Simulation summary

Formula & System & Functional & Remark & Enthalpic barrier at 298 K from infinitely separated reactants along the singlet reaction path [kJ/mol] \\
\hline
gas-phase reaction MoH2Cp2 + B(OH)(OSiH3)2 → MoH(OB(OSiH3)2)Cp2 + H2 & second reactant: a molecular model of boron's hydroxyl; surface modeled: silica & r²SCAN-D4//ωB97X-D3(BJ) & not checked against measurements & 158.8 \\